- L21 AlFe2Ti: rSCAN (remark: doubtful: it includes the strain energy of another functional's geometry) ΔEf -0.3 eV/atom
- monoclinic LaY3PSbBi2 (Pm): HSE06 ΔEf -1.4 eV/atom
- Y4SiGeS2 (I-4m2): PET-OMat-S (machine-learned potential) ΔEf -1.5 eV/atom
- orthorhombic CuLaBaS2Se (Cmcm): r2SCAN+D4 ΔEf -2.0 eV/atom